At the PBE level, B4CN4 (space group Amm2) shows a net magnetic moment μ of 0.00 μB/atom.
According to PBE, Bi2O3 (space group C2) has a net magnetic moment μ of 0.00 μB/atom.
At the HSEsol level, AgK2I3 (space group Pnma) shows a net magnetic moment μ of 0.00 μB/atom.
At the r2SCAN+U level, Ni4PdO5 (space group R-3m) shows a net magnetic moment μ of 0.00 μB/atom.
At the r2SCAN+rVV10 level, K2MoBr6 (space group P4/mnc) shows a net magnetic moment μ of 0.00 μB/atom.
At the PBE level, AlCa2SbO6 (space group Fm-3m) shows a net magnetic moment μ of 0.00 μB/atom.
At the PBE level, MnSe (space group P63/mmc) shows a net magnetic moment μ of 0.01 μB/atom.
According to r2SCAN, CuCsF4 (space group I4/mcm) has a net magnetic moment μ of 0.00 μB/atom.